Task: estimate the r²SCAN+rVV10 result for Bi_6 adsorbed on pristine CoSi₂(111) with an outermost Si-Co-Si trilayer (lowest flat-lying form).
Answer: minimum Bi–Bi distance within the cluster 3.24 Å, shortest bond length to surface Co 2.65 Å, Q_Bader of the cluster 0.82 e, net spin magnetization of the cluster by Hirshfeld partitioning 0.0 μB and cluster adhesion energy referenced to the unrelaxed gas-phase cluster in its supported shape (positive means bound) 14.20 eV